r2SCAN+rVV10 gives BaAgSn [P6_3/mmc] a lowest principal plasma energy of 1.74 eV, a solar absorptance αs (flat surface) of 46 %, a localized surface plasmon resonance quality factor −ε1/ε2 at 1064 nm of 0.00, a reflectance (1064 nm) of 55 %, a T_vis (daylight, 10 nm thick film) of 55 % and a polarization contrast in reflectance at 1064 nm of 28 points.
DFT-PBEsol gives NaBaSb6 [Fm-3m] (wavelength: 633, thickness: 10) a lowest principal plasma energy of 6.59 eV, a ratio of the two largest principal plasma energies (smaller/larger) of 1, a reflectance (633 nm) of 79 %, a localized surface plasmon resonance quality factor −ε1/ε2 at 633 nm of 1.28, a CIE 1976 lightness (L*) of 91 and a colour coordinate a* of 0.00.
r2SCAN+rVV10 gives ZrSBr [Pmmn] a lowest principal plasma energy of 0.59 eV, a solar absorptance αs (flat surface) of 58 %, a localized surface plasmon resonance quality factor −ε1/ε2 at 633 nm of 0.00 and a reflectance (633 nm) of 40 %.
DFT-PBE predicts that YSiBr [P-3m1] (wavelength: 633, thickness: 10) has a lowest principal plasma energy of 0.15 eV, a reflectance (633 nm) of 45 %, a localized surface plasmon resonance quality factor −ε1/ε2 at 633 nm of 0.00, a CIE 1976 lightness (L*) of 66, a colour coordinate a* of 8 and a CIELAB yellow-blue coordinate b* of 4.